Simulation summary

With PBEsol on HSE06 geometries, we obtain for V_Ga in InGaZnO4 (P2/m) (Ga and Zn ordered in rows, charge -2, spin 1/2, about Cs symmetry, nucleus: In with 6 O at 2.09 to 2.25 Å, 4.81 Å from the atom with the most spin, mean of 2 alike) (remark: this charge is never the stable one; a lower, rearranged state exists; the state is in doubt) a CQ(¹¹⁵In) of 186 MHz and a spin density integrated over the atom's Voronoi cell of 0.000 electrons. Calculations on a vacancy of In next to interstitial H in bixbyite In2O3 (Ia-3) (charge -1, spin 1/2, on the In site with 6 O at a mean 2.19 Å, about C1 symmetry, nucleus: In with 6 O at 2.13 to 2.26 Å, 4.77 Å from the atom with the most spin) with DD-PBE0 on HSE06 geometries (remark: this charge is never the stable one) yield a CQ(¹¹⁵In) of -90.4 MHz and a spin density integrated over the atom's Voronoi cell of 0.001 electrons.